Calculated properties

SevenNet-0 (machine-learned potential) gives Ru2PtCuAl2 (#123) (remark: without LO-TO splitting) a highest Γ-point phonon frequency of 370 1/cm.
CHGNet 0.3.0 (machine-learned potential) gives a sheet of MoTe2 (biaxially strained in plane by +0.5%) (remark: without LO-TO splitting) a highest Γ-point phonon frequency of 255 1/cm.